DFT results

formula	space group	case	functional	QTAIM charge of the Ce atom with the defect in the +1 charge state [e]	QTAIM charge of the Ce atom with the defect in the 0 charge state [e]	QTAIM charge of the Ce atom with the defect in the -1 charge state [e]
YAl$_{3}$N$_{4}$	Cm	Ce$_{\mathrm{Al}}$ defect, ordered compound, not a random alloy, Wyckoff site 2a, 4 × N at d$_{avg}$ = 1.96 Å	r²SCAN	2.02	1.79	1.47